First-principles data

transition-state theory on RPBE//r²SCAN+rVV10 gives the reaction GeH4(g) + Cl* → H* + GeH3Cl(g) (exchange with a surface group; the two bonds swap partners) at a surface Si atom on Cl-covered Si(001)-2×1, strained by −3.0% in its plane (2.22 nm² cell) (remark: not checked against measurements) a log rate (base 10, s⁻¹ per free site) with the gas at 1 Torr as the initial state, at 400 °C of -14.8, a log rate (base 10, s⁻¹ per free site) with the gas at 1 Torr as the initial state, at 600 °C of -10.7, a log rate (base 10, s⁻¹ per free site) with the gas at 1 Torr as the initial state, at 800 °C of -8.0 and a log rate (base 10, s⁻¹ per free site) with the gas at 1 Torr as the initial state, at 1000 °C of -6.2. transition-state theory on ωB97M-V//r²SCAN+rVV10 gives the reaction O-H* + GaMe3 → O-GaMe2* + CH4 (first ligand exchange) on α-cristobalite SiO2(101) with 4.9 single Si-OH groups per nm² (1.63 nm² cell) (remark: r2SCAN+rVV10 missed its lab check on barriers) a log rate (base 10, s⁻¹ per free site) with the gas at 1 Torr as the initial state, at 100 °C of -0.6, a log rate (base 10, s⁻¹ per free site) with the gas at 1 Torr as the initial state, at 200 °C of -0.4, a log rate (base 10, s⁻¹ per free site) with the gas at 1 Torr as the initial state, at 300 °C of -0.2, a log rate (base 10, s⁻¹ per free site) with the gas at 1 Torr as the initial state, at 400 °C of -0.1, a log10(k/s⁻¹) from the adsorbed state at 100 °C of 2.3 and a log10(k/s⁻¹) from the adsorbed state at 200 °C of 4.6.